Calculated properties

Calculations on NiSbTe (space group P213) with r2SCAN yield a near-Fermi-level density of states (DOS, window half-width ≈ 0.4 eV) of 0.479 states/eV per atom. With vdW-DF2, we obtain for a W dopant on a Ta site (W_Ta) in monoclinic MgN4Sc2Ta (space group P2/m) (1 in 4) a near-Fermi-level density of states (DOS, window half-width ≈ 0.4 eV) of 0.192 states/eV per atom.